Computed values

r2SCAN gives the interstitial O2 molecule in InGaZnO4 (amorphous, low density, 5.24 g/cm³) (charge -1, as a superoxide ion, with O bonded to Ga at 2.19 Å, and O bonded to In at 2.53 Å) (remark: a learned potential made the glass) a bond length d(O-O) of 1.327 Å, a highest defect-mode frequency in the harmonic, fixed-host approximation of 1169 cm-1 and a mean q_Bader of that O of -0.43 e.